{"formula": "clean Ru(0001)", "case": "reaction butanal → C4H7O* + H* (by C-H scission), 1.01 nm² cell", "xc": "optB88-vdW//r²SCAN+rVV10", "remark": "not checked against measurements", "reaction energy before product desorption, relative to the separated reactants, with the surface annealed [eV]": -1.74}